crystal, space group, functional, result
Sr6CaSn(BO3)6, R-3, r2SCAN meta-GGA, average Sr vibrational frequency ω_av 134 cm-1; average Ca vibrational frequency ω_av 226 cm-1; average Sn vibrational frequency ω_av 218 cm-1; average B vibrational frequency ω_av 895 cm-1; average O vibrational frequency ω_av 469 cm-1
MgZn7Se8, F-43m, r2SCAN meta-GGA, average Mg vibrational frequency ω_av 268 cm-1; average Zn vibrational frequency ω_av 144 cm-1; average Se vibrational frequency ω_av 158 cm-1